DFT-r2SCAN gives Y3CTe (space group Cmcm) a computed Eg of 0.00 eV.

DFT-PBEsol predicts that the (10-10) surface of Zn2Al7 (space group P-31m) (4.2 Å film) has a computed Eg of 0.00 eV.